Calculations on the (11-20) surface plane of MgVN₂ (magnesium vanadium nitride) (R-3m, rhombohedral) (thickness t = 7.2 Å) with DFT (LDA) yield a net magnetic moment μ of 0.05 Bohr magnetons per atom.
Calculations on a neutral hafnium-site vacancy (V_Hf) in Cu₂HfBr₆ (copper hafnium bromide) (R-3, rhombohedral) (simulation box of 36 atoms) with DFT (LDA) yield a computed largest energy gap near the Fermi level of 1.495 eV and a computed highest occupied to lowest unoccupied eigenvalue gap of 0.000 eV.